Calculated properties

We ran r2SCANh on CaAgN [I4/mmm, #139] and found that its magnetic moment per atom is 0.00 μB/atom.
When Zn2GaPN4 [Pmn21, #31] is calculated with DFT-r2SCAN, the atomic volume is 10.6 Å³/atom.
We ran r2SCAN+rVV10 on Cs2HfSBr4 [P4/mmm] and found that its density is 4.52 g/cm3, its energy relative to competing phases is 48 meV atom⁻¹ and its cohesive energy is 4.04 eV per atom.
We ran DFT-r2SCAN on Ti6PdAu [Pm-3] and found that its largest atomic magnetic moment is 0.31 μ_B, its magnetic polarization J is 0.00 T, its abs(P(EF)) is 0.00 % and its FM stabilisation energy against the most favourable competing order is -7 meV per magnetic atom.
When LiBaGaAl2N4 [P42/m, #84] is calculated with an estimate of Ce³⁺'s light (r2SCAN+U ΔSCF and a learned potential's force constants, scaled to measurement), the predicted energy of the 5d–4f luminescence of Ce³⁺ is 2.11 eV.
When HgScIO6 [P-31c, #163] is calculated with r2SCAN+rVV10, the computed band-gap energy is 1.54 eV.
When LiTa2N3 [P63/mcm, #193] is calculated with DFT-r2SCAN, the formation enthalpy is -1.35 eV per atom.
When AgCuGa2Te2Se2 [C2, #5] is calculated with derived from HSE06, and from the study of doping limits (r2SCAN+rVV10, against HSE06's band edges), the width of the Fermi-level window between the doping limits is 0.73 eV.
We ran HSEsol on HfZr3Sn4O12 [P1] and found that its formation enthalpy is -2.70 eV per atom.
When Bi3Al3W2Se13 [P312, #149] is calculated with HSE06+D3, the computed Eg (direct) is 1.18 eV, the computed band gap including spin-orbit coupling is 0.96 eV, the density is 6.82 g/cm3 and the energy relative to competing phases is 101 meV atom⁻¹.
When TmAlO3 [Pnma, #62] is calculated with DFT-HSE06, the formation enthalpy is -3.51 eV per atom.
We ran DFT-PBEsol on NbMo6S8 [P1, #1] and found that its magnetic moment per atom is 0.00 μB/atom.